Calculated properties

1. Co₆TaTi (space group P4/mmm), strained +1.12% in shear between [110] and [001]: PBEsol density of states within about 0.2 eV of the Fermi energy 1.070 states/eV per atom
2. Al₃Pd₃Sc₂ (space group P4̄m2), +2.25% (001) biaxial strain, out-of-plane dimension fixed: r2SCAN density of states within about 0.2 eV of the Fermi energy 0.730 states/eV per atom, ΔE vs. the undeformed cell 13.07 meV/atom, average of the two in-plane principal stresses (tension taken as positive) 5.292 GPa
3. GaBSb₂ (space group P3m1): LDA+SOC density of states within about 0.2 eV of the Fermi energy 0.131 states/eV per atom
4. Sn₃Ge₅ (space group Pm), -0.5% (001) biaxial strain: r2SCAN density of states within about 0.2 eV of the Fermi energy 0.083 states/eV per atom, ΔE vs. the undeformed cell 0.641 meV/atom, average of the two in-plane principal stresses (tension taken as positive) -0.614 GPa
5. SnC₃ (space group Pmm2): r2SCAN+rVV10 density of states within about 0.2 eV of the Fermi energy 0.117 states/eV per atom
6. TaW3Mo2 (space group Amm2): LDA density of states within about 0.2 eV of the Fermi energy 0.456 states/eV per atom
7. C15b Ni₅Hf, 10 GPa: PBEsol density of states within about 0.2 eV of the Fermi energy 1.105 states/eV per atom, maximum local spin moment 0.000 μB
8. Nb₂Ta₂Si₃Ge (space group Pm), -1.5% (001) biaxial strain: PBEsol density of states within about 0.2 eV of the Fermi energy 0.363 states/eV per atom, ΔE vs. the undeformed cell 4.401 meV/atom, average of the two in-plane principal stresses (tension taken as positive) -3.071 GPa